DFT results

DFT (PBEsol) run on GaAlO3 (R32, No. 155) finished: electron effective mass = 0.32 m_0
DFT-LDA run on YGaN2 (P3m1, No. 156) finished: electron effective mass = 0.15 m_0
DFT (PBE) run on InGaAl2O6 (R3), +1.2% biaxial strain in the (0001) plane finished: electron effective mass = 0.28 m_0
DFT (PBEsol) run on Sr2HfTiO6 (Amm2, No. 38), -2% biaxial strain in the (001) plane (remark: doubtful) finished: electron effective mass = 2.22 m_0
WC run on Ta3NbO10 (Amm2), -3.6% biaxial strain in the (001) plane finished: electron effective mass = 1.26 m_0
PBE+D3 run on Ga3PAsSb (Imm2, No. 44) finished: electron effective mass = 0.04 m_0
AM05 run on YAgSTe (Pmm2, No. 25) (remark: doubtful: the gap is so narrow that the bands may be inverted) finished: electron effective mass = 0.45 m_0
DFT (PBEsol) run on LaScNb2O8 (C2) finished: electron effective mass = 1.31 m_0
DFT (PBEsol) run on cubic LaAlO3 (Pm-3m, No. 221), +4.5% biaxial strain in the (111) plane, other dimensions held finished: electron effective mass = 0.63 m_0
DFT (PBEsol) run on Cs3RbPt2Cl12 (P-4m2, No. 115) (remark: doubtful) finished: electron effective mass = 0.99 m_0
SCAN run on ordered Na0.5Li0.5S (P63/mmc, No. 194) finished: electron effective mass = 0.44 m_0
DFT (PBEsol) run on InGa2N3 (P3m1), +3% biaxial strain in the (0001) plane, other dimensions held (remark: doubtful: the gap is so narrow that the bands may be inverted) finished: electron effective mass = 0.06 m_0
GFN1-xTB (tight binding) run on GeSi6C7 (R3m, No. 160), on the lattice of SnSi6C7 finished: electron effective mass = 0.54 m_0
DFT (PBEsol) run on CdMg4S3Se2 (R3m, No. 160) finished: electron effective mass = 0.21 m_0
DFT (PBE) run on M'-YTaO4, -2% uniaxial strain along [010] (remark: doubtful: the k-points may have missed a band edge, or a crossing of bands) finished: electron effective mass = 1.79 m_0
DFT-LDA run on Sn2GeSiO8 (Pm, No. 6), -0.75% biaxial strain in the (001) plane finished: electron effective mass = 0.25 m_0